We ran DFT (r2SCAN) on interstitial H in Ta5Ge3 (space group I4/mcm) and found that its binding energy for single-H insertion is -0.01 eV, its ΔV_rel(H_i) is 2.6 Å³ and its change in total magnetization of the cell upon insertion of one H atom is 0.00 Bohr magnetons.

We ran DFT (r2SCAN) on the (201̄) Ta₂Au₆Al surface (space group C2/m) and found that its surface energy is 1.28 J/m2.

When Zn2InGaAl2Sn2N8 (space group Pc) is calculated with r2SCAN+rVV10, the magnetic moment is 0.00 μB per atom.

We ran DFT (r2SCAN) on Li4Mg3O5 (space group R-3m) and found that its V/N is 8.5 Å³ per atom.